Simulation summary

When P4/mbm Hf3Si2(100) on Fddd Sc2Se3(001) is calculated with r2SCAN+rVV10, the shortest distance across is 2.57 Å and the interface dipole is -1.07 eV.

We ran HSE06 with spin–orbit coupling on the AlN–AlₓGa₁₋ₓN (x = 0.4375) heterointerface, strained to GaN (0001) (remark: this method failed a lab check: barrier for holes) and found that its hole barrier from the first layer into the second is -0.221 eV.

We ran r²SCAN on Lu₃Zn on top of a-HfO₂ (remark: a learned potential made the glass; this method failed a lab check: effective work function on HfO₂) and found that its effective work function is 3.282 eV.

When Pm3̄m SrTiO₃(100) on top of P6₃/mmc MoS₂(0001) is calculated with r2SCAN+rVV10 with HSE06 band edges, the valence offset (film less substrate) is -1.19 eV and the conduction offset (film less substrate) is 0.70 eV.